{"formula": "SiSSe", "sg": "Ima2", "xc": "G0W0+BSE", "binding energy E_bind of the lowest momentum-direct exciton [eV]": 1.052, "n(589 nm) with excitonic effects": 2.070}
{"formula": "InAlPAs", "sg": "Pmm2", "case": "+1.5% uniaxial strain along [001], other dimensions held", "xc": "GW (G₀W₀@HSE06)", "computed E_g [eV]": 1.81}
{"formula": "B11 TiAu", "case": "+2.4% [001] uniaxial strain, lateral dimensions fixed", "xc": "HISS", "DOS within ~0.2 eV of E_F [states/eV per atom]": 0.351, "average Fermi velocity [10⁵ m/s]": 6.394}
{"formula": "Sr2NiCu", "sg": "R3m", "xc": "PBEsol", "remark": "without LO-TO splitting", "maximum zone-center phonon frequency (no LO-TO splitting) [cm-1]": 211}
{"formula": "SrHg2Ge2", "sg": "I4/mmm", "xc": "PET-OMAD-S (machine-learned potential)", "lowest zone-centre optic mode frequency (negative when imaginary) [cm-1]": -31.22}
{"formula": "BaPAs", "sg": "P2_1/m", "xc": "BEEF-vdW", "volume per atom [Å³/atom]": 28.3}
{"formula": "Ti2SiMoC4", "sg": "P3m1", "xc": "BLYP", "computed E_g [eV]": 0.00}
{"formula": "TiGaAl2", "sg": "I4/mmm", "xc": "PET-OMat-S (machine-learned potential)", "volume per atom [Å³/atom]": 15.9}
{"formula": "BaMnWO6", "sg": "P312", "case": "uniaxial strain ε = -1% along [11-20]", "xc": "PBEsol+U", "maximum spin magnetic moment on a single atom [μB]": 3.096}
{"formula": "CuZnI3Br", "sg": "P1", "xc": "r²SCAN+D3(BJ)", "remark": "without LO-TO splitting", "maximum zone-center phonon frequency (no LO-TO splitting) [cm-1]": 221}
{"formula": "IrB4", "sg": "R-3m", "xc": "r2SCAN", "DOS within ~0.2 eV of E_F [states/eV per atom]": 0.297, "Drude plasma energy ħω_p averaged over directions [eV]": 4.480, "ω_p (basal plane) [eV]": 4.471, "c-axis unscreened plasma energy [eV]": 4.499, "orientationally averaged ρλ figure of merit [10⁻¹⁶ Ω m²]": 13.02, "in-plane ρ_0 × λ (⊥ c) [10⁻¹⁶ Ω m²]": 12.95}
{"formula": "gamma-N", "case": "under 1 GPa pressure", "measured": "N2 (solid) at ambient pressure: refractive index = 1.22 (at 488 nm, 60 K)", "xc": "HSE06+BSE", "binding energy E_bind of the lowest momentum-direct exciton [eV]": 5.317, "lowest bright exciton energy [eV]": 7.603, "n(589 nm) with excitonic effects": 1.445}